First-principles data

At the PBEsol level, ZrScCu (space group P4/nmm, No. 129) shows a formation energy from the elements of -0.12 eV/atom.
At the MS1 level, CaYCo2Ga (space group Imm2, No. 44) shows a formation energy from the elements of -0.14 eV/atom.
According to LDA, Pd3Ni3Ag2AuSn6 (space group R3) (remark: doubtful: it includes the strain energy of another functional's geometry) has a formation energy from the elements of -0.32 eV/atom.
At the r²SCAN level, Zr4VCrN6 (space group C2/m, No. 12) shows a formation energy from the elements of -1.50 eV/atom.
At the WC level, GeBi2Se2Te2 (space group R-3m) (remark: doubtful: it includes the strain energy of another functional's geometry) shows a formation energy from the elements of -0.04 eV/atom.
At the BEEF-vdW level, MgPb3Se2Te2 (space group Cmmm) shows a formation energy from the elements of -0.58 eV/atom.
At the SOGGA11 level, AgNiI4 (space group C2) (remark: doubtful: it includes the strain energy of another functional's geometry) shows a formation energy from the elements of 0.22 eV/atom.
According to HSE06, Hf8Cr (space group I4/mmm, No. 139) has a formation energy from the elements of 0.35 eV/atom.
According to BEEF-vdW, Li2MgSiTe4 (space group I-4) has a formation energy from the elements of -0.64 eV/atom.
At the r2SCAN-L level, Mo2Co3Ni3 (space group P-6m2, No. 187) (remark: doubtful: it includes the strain energy of another functional's geometry) shows a formation energy from the elements of 0.00 eV/atom.
At the AM05 level, TaWC2 (space group Imm2) (remark: doubtful: it includes the strain energy of another functional's geometry) shows a formation energy from the elements of -0.20 eV/atom.
At the PET-OMat-S (machine-learned potential) level, Si5Se7 (space group C2/m) (remark: doubtful: it relaxed to a cell whose proportions differ from the given one's by over 8%) shows a formation energy from the elements of -0.12 eV/atom.
At the SOGGA level, TaCr6Ge6 (space group P6/mmm) shows a formation energy from the elements of -0.18 eV/atom.
At the LDA level, Rh8Al5Ga3 (space group P1, No. 1) (P1 chemical order, 50% hetero-pairs) (remark: doubtful: it includes the strain energy of another functional's geometry) shows a formation energy from the elements of -0.83 eV/atom.
At the RPA@r2SCAN level, W2RuCo (space group P4/mmm, No. 123) shows a formation energy from the elements of 0.10 eV/atom.
According to PET-OMat-S (machine-learned potential), Nb3AsS6 (space group P2_1/m, No. 11) (remark: doubtful: it includes the strain energy of another functional's geometry) has a formation energy from the elements of -0.71 eV/atom.
According to RPA@r2SCAN, Ag2GeO3 (space group Imm2, No. 44) has a formation energy from the elements of -0.91 eV/atom.
At the PET-OMat-S (machine-learned potential) level, Hf3VMoC5 (space group Cm, No. 8) shows a formation energy from the elements of -0.63 eV/atom.
At the r²SCAN level, Pb2BiInS5 (space group Cmc21) shows a formation energy from the elements of -0.62 eV/atom.
According to HSE06, AuZnAs (space group P6_3mc, No. 186) (remark: doubtful: it includes the strain energy of another functional's geometry) has a formation energy from the elements of -0.12 eV/atom.
At the BLYP level, Ba2Lu2S5 (space group Ima2) (remark: doubtful: it includes the strain energy of another functional's geometry) shows a formation energy from the elements of -2.28 eV/atom.
According to LDA, Zr2MnZn (space group P4/mmm, No. 123) has a formation energy from the elements of -0.15 eV/atom.
According to r2SCAN+SOC, SrCd2YTe4 (space group P2/m, No. 10) has a formation energy from the elements of -1.06 eV/atom.
According to PBEsol, RuPd3GeSi3 (space group R3, No. 146) has a formation energy from the elements of -0.50 eV/atom.
According to PBEsol, Y2AsSb (space group P4/mmm, No. 123) has a formation energy from the elements of -1.34 eV/atom.
According to r2SCAN+D3(BJ), MoReS4 (space group P21/m) has a formation energy from the elements of -0.74 eV/atom.
At the r2SCAN+rVV10 level, Cs2Ag2HfSe4 (space group C222, No. 21) (remark: doubtful: it includes the strain energy of another functional's geometry) shows a formation energy from the elements of -1.16 eV/atom.
At the WC level, Hf3CrAl2C2 (space group P3m1, No. 156) (remark: doubtful: it includes the strain energy of another functional's geometry) shows a formation energy from the elements of -0.54 eV/atom.
At the SOGGA11 level, FeCoCd (space group P3m1, No. 156) (remark: doubtful: it includes the strain energy of another functional's geometry) shows a formation energy from the elements of 0.39 eV/atom.
According to r²SCAN, Ba2CoCuN (space group P4/mmm, No. 123) (remark: doubtful) has a formation energy from the elements of -0.26 eV/atom.
According to r2SCAN-L, Cs2PdTeO6 (space group P-3m1, No. 164) has a formation energy from the elements of -1.24 eV/atom.
According to PBEsol, Ag2CdSiSe2Te2 (space group Pc, No. 7) has a formation energy from the elements of -0.21 eV/atom.